DFT results

Compound & Space group & System & Method & Remark & Result & experiment \\
\hline
KYS2 & R-3m & - & PBEsol & doubtful & unit-cell edge length c 21.74 Å & a = 4.022, c = 21.85 Å (α-NaFeO2 type) \\
CsAgHfF$_6$ & P312 & - & r²SCAN & doubtful: two programs disagree under PBEsol & unit-cell edge length c 6.069 Å & - \\
ferroelectric LiNbO3 & R3c & +1% biaxial strain in the (11-20) plane & HSE06 & - & unit-cell edge length c 13.98 Å; crystal density 4.599 g cm⁻³; average nearest-neighbor distance ⟨d$_{NN}$⟩ 1.904 Å; minimum first-shell distance around Li 2.063 Å; largest Li–ligand distance in the first coordination shell 2.261 Å; out-of-plane strain normal to (11-20) -0.592 % & unstrained LiNbO3 (R3c): density 4700 kg/m³ (single crystal, trigonal 3m); unstrained LiNbO3 (rhombohedral perovskite, R3c): a = 5.138, c = 13.848 Å \\
gamma-GaSe & - & under uniaxial strain of +1% in the [1-100] direction & HSE06+D3 & - & unit-cell edge length c 24.51 Å; crystal density 4.899 g cm⁻³; average nearest-neighbor distance ⟨d$_{NN}$⟩ 2.455 Å; minimum first-shell distance around Ga 2.450 Å; largest Ga–ligand distance in the first coordination shell 2.467 Å; ⟨ε$_⊥$⟩ -0.277 % & unstrained GaSe (hexagonal, P63/mmc): density 5.03 g/cm³; unstrained GaSe (γ, R3m): a = 3.755, c = 23.92 Å \\
ZnBi2ZrO6 & R3 & - & r²SCAN & doubtful: two programs disagree under PBEsol & unit-cell edge length c 14.42 Å & - \\
Ga4N3As & P3m1 & -1.5% biaxial strain in the (10-10) plane & r²SCAN & - & unit-cell edge length c 11.11 Å; crystal density 6.071 g cm⁻³; average nearest-neighbor distance ⟨d$_{NN}$⟩ 1.991 Å; minimum first-shell distance around Ga 1.929 Å; largest Ga–ligand distance in the first coordination shell 2.027 Å; out-of-plane strain normal to (10-10) 1.208 % & - \\
KHS & R3m & - & r²SCAN & doubtful: two programs disagree under PBEsol & unit-cell edge length c 9.790 Å & - \\
MgCdI2 & P63/mmc & - & r²SCAN & doubtful: two programs disagree under PBEsol & unit-cell edge length c 23.35 Å & - \\
CuAlHf$_2$O$_6$ & R3 & P = 8 GPa & r²SCAN & doubtful: two programs disagree under PBEsol & unit-cell edge length c 13.35 Å & - \\
KCu3Se2 & P-3m1 & - & r²SCAN & doubtful: two programs disagree under PBEsol & unit-cell edge length c 6.512 Å; average distance from the K site to its 6 nearest neighbors 3.362 Å & - \\
H$_2$SeCl & P1 & - & rVV10 & - & unit-cell edge length c 7.146 Å; crystal density 2.527 g cm⁻³; average nearest-neighbor distance ⟨d$_{NN}$⟩ 1.412 Å; minimum first-shell distance around Cl 1.329 Å; largest Cl–ligand distance in the first coordination shell 1.329 Å & - \\
Sc3CoAl3Ge2 & P-62m & +1% biaxial strain in the (10-10) plane & r²SCAN & - & unit-cell edge length c 4.007 Å; crystal density 4.552 g cm⁻³; average nearest-neighbor distance ⟨d$_{NN}$⟩ 2.589 Å; minimum first-shell distance around Al 2.523 Å; largest Al–ligand distance in the first coordination shell 2.672 Å; out-of-plane strain normal to (10-10) -0.528 % & - \\
SO2 & Pmc21 & - & r2SCAN+D3(BJ) & doubtful: two programs disagree under rVV10 & unit-cell edge length c 14.78 Å & - \\
CaInVF$_6$ & P312 & - & HSE06 & doubtful: two programs disagree under PBEsol & unit-cell edge length c 5.841 Å & - \\
Ga4Al2P3As3 & P-4m2 & +1.5% uniaxial strain along [100] & r²SCAN & - & unit-cell edge length c 16.56 Å; crystal density 4.146 g cm⁻³; average nearest-neighbor distance ⟨d$_{NN}$⟩ 2.400 Å; minimum first-shell distance around As 2.437 Å; largest As–ligand distance in the first coordination shell 2.451 Å; ⟨ε$_⊥$⟩ -0.342 % & - \\
ordered Mg$_{0.5}$Hg$_{0.5}$S$_{0.25}$Se$_{0.75}$ & P3m1 & ε$_{biax}$ = -3% in the (10-10) plane & HSE06 & - & unit-cell edge length c 13.36 Å; crystal density 5.688 g cm⁻³; average nearest-neighbor distance ⟨d$_{NN}$⟩ 2.541 Å; minimum first-shell distance around S 2.432 Å; largest S–ligand distance in the first coordination shell 2.574 Å; out-of-plane strain normal to (10-10) 3.192 % & - \\
La6MoO12 & R-3 & +0.75% biaxial strain in the (10-10) plane & r²SCAN & - & unit-cell edge length c 10.01 Å; crystal density 6.077 g cm⁻³; average nearest-neighbor distance ⟨d$_{NN}$⟩ 2.192 Å; minimum first-shell distance around La 2.324 Å; largest La–ligand distance in the first coordination shell 2.804 Å; out-of-plane strain normal to (10-10) -0.698 % & - \\
ordered CuS$_{0.5}$Te$_{0.5}$ & P-4m2 & ε$_{biax}$ = +0.8% in the (100) plane & r²SCAN & - & unit-cell edge length c 5.732 Å; crystal density 5.727 g cm⁻³; average nearest-neighbor distance ⟨d$_{NN}$⟩ 2.313 Å; minimum first-shell distance around S 2.233 Å; largest S–ligand distance in the first coordination shell 2.233 Å; out-of-plane strain normal to (100) -0.915 % & - \\
YCrF$_6$ & R-3 & ε$_{biax}$ = -3% in the (0001) plane & HSE06 & doubtful: two programs disagree under PBEsol & unit-cell edge length c 14.27 Å; out-of-plane strain normal to (0001) 1.121 % & - \\
CdHfO$_3$ & R-3 & ε$_{biax}$ = +1.6% in the (10-10) plane & HSE06 & - & unit-cell edge length c 15.23 Å; crystal density 8.387 g cm⁻³; average nearest-neighbor distance ⟨d$_{NN}$⟩ 2.087 Å; minimum first-shell distance around Hf 2.041 Å; largest Hf–ligand distance in the first coordination shell 2.159 Å; out-of-plane strain normal to (10-10) -1.398 % & - \\
ordered Mg$_{0.4}$Cd$_{0.6}$Te & R3m & ε$_{biax}$ = -3% in the (10-10) plane & HSE06 & - & unit-cell edge length c 54.70 Å; crystal density 5.058 g cm⁻³; average nearest-neighbor distance ⟨d$_{NN}$⟩ 2.781 Å; minimum first-shell distance around Te 2.757 Å; largest Te–ligand distance in the first coordination shell 2.826 Å; out-of-plane strain normal to (10-10) 2.961 % & - \\
NdOs$_2$Al$_2$B & P4/mmm & - & PBEsol & doubtful & unit-cell edge length c 5.523 Å & - \\
In$_2$Al$_5$P$_3$As$_4$ & R3m & - & r²SCAN & doubtful & unit-cell edge length c 69.32 Å & - \\
BSeF & P3m1 & - & r2SCAN+D3(BJ) & doubtful: two programs disagree under rev-vdW-DF2 & unit-cell edge length c 5.082 Å & - \\